First-principles data

Q: What does DFT (PBE) give for a (100)-oriented orthorhombic AsCs2PZr surface (#71) (5.2 Å film)?
A: The DOS within ~0.2 eV of EF is 0.916 states/eV per atom.

Q: What does PBE+D3(BJ) give for a 2D form of rhombohedral In2SSe (#160) (1 layer)?
A: The calculated band-gap energy is 1.72 eV.

Q: What does PET-MAD-S 1.6 (machine-learned potential) give for monoclinic Ge5Si9 (#5)?
A: The B0 is 81 GPa.

Q: What does r2SCAN+D3(BJ) give for an As_Se center (site 4 of 4) in trigonal Se4TaW (#164) (1 in 24)?
A: The DOS within ~0.4 eV of EF is 0.347 states/eV per atom.

Q: What does DFT (LDA) give for a (100)-oriented orthorhombic GePt2Si surface (#31) (3.7 Å film)?
A: The calculated band-gap energy is 0.00 eV.

Task: estimate the DFT (PBE) result for an I_Se center (site 1 of 3) in trigonal Mo2SSe3 (#156) (1 in 12) (remark: doubtful: it includes the strain energy of another functional's geometry).
Answer: energy of substitution 1.75 eV

Q: What does hybrid DFT (HSE06) give for a (100)-oriented laurionite-type BrHOPb surface (7.3 Å film)?
A: The ionization potential (IP) is 7.18 eV.

Task: estimate the DFT (LDA) result for a 2D form of tetragonal CO2Si2 (#119) (2 layers).
Answer: cleavage energy Ecl 0.24 J/m^2